- cubic BaCl2 [Fm-3m], holes: HSE06+SOC Seebeck coefficient at 600 K (doping 1e+18 per cm³) 835 μV/K, Seebeck coefficient at 600 K (doping 1e+19 per cm³) 637 μV/K, Seebeck coefficient at 600 K (doping 1e+20 per cm³) 439 μV/K, Seebeck coefficient at 600 K (doping 1e+21 per cm³) 248 μV/K
- CaAl2Si2-type BaMg2As2 [P-3m1, no. 164], p-type carriers: HSE06+SOC highest power factor over relaxation time (300 K) 7.2 ×10¹⁰ W/(m K² s), highest power factor over relaxation time (600 K) 28 ×10¹⁰ W/(m K² s), highest power factor over relaxation time (900 K) 56 ×10¹⁰ W/(m K² s)
- HgBeSe2 [Pna21]: r2SCAN meta-GGA band edge's slope at 300 K (valence edge at a fixed lattice) 0.15 meV/K, band edge's zero point shift (valence edge at a fixed lattice) 45 meV, band edge's shift at 300 K (valence edge at a fixed lattice) 73 meV
- BiB2O4F [P32, no. 145], conduction electrons: HSE06+SOC Seebeck coefficient at 900 K (doping 1e+18 per cm³) -777 μV/K, Seebeck coefficient at 900 K (doping 1e+19 per cm³) -578 μV/K, Seebeck coefficient at 900 K (doping 1e+20 per cm³) -380 μV/K, Seebeck coefficient at 900 K (doping 1e+21 per cm³) -182 μV/K
- cubic ZnO2: r2SCAN meta-GGA Frohlich mass (hole) 1.3 m_e, Frohlich mass (electron) 1.9 m_e
- GeB4O7 [Pmn21, no. 31], conduction electrons: HSE06+SOC Seebeck coefficient at 300 K (doping 1e+18 per cm³) -471 μV/K, Seebeck coefficient at 300 K (doping 1e+19 per cm³) -276 μV/K, Seebeck coefficient at 300 K (doping 1e+20 per cm³) -111 μV/K, Seebeck coefficient at 300 K (doping 1e+21 per cm³) -21 μV/K
- InGeSe3 [P-31m, no. 162], 300 K: r2SCAN+rVV10 lattice thermal conductivity 3.5 W/(m K), isotopically pure lattice thermal conductivity 3.5 W/(m K), lattice thermal conductivity in 100 nm grains 2.1 W/(m K), lattice thermal diffusivity 2.2 mm²/s, isochoric heat capacity 1.54 MJ/(m³ K), heat capacity weighted anharmonic linewidth percent of frequency 1.9
- Ag2Ta4O11 [R-3c, no. 167], p-type carriers: HSE06+SOC Seebeck coefficient at 900 K (doping 1e+18 per cm³) 835 μV/K, Seebeck coefficient at 900 K (doping 1e+19 per cm³) 637 μV/K, Seebeck coefficient at 900 K (doping 1e+20 per cm³) 439 μV/K, Seebeck coefficient at 900 K (doping 1e+21 per cm³) 242 μV/K